Q: What does PBEsol+DMFT at 600 K give for Cu₂V₆O₁₅ [No. 12] (double counting: following, bands: pbesol, kelvin: 600)?
A: The magnetic-ion contribution to the states at the poorer edge of the DMFT gap (0 if there is no gap or a wide band sets it) is 0.00 %.